compound  symmetry  theory  theoretical electronic band gap [eV]
Ag2AlGeS4  I-4  r2SCAN meta-GGA  0.19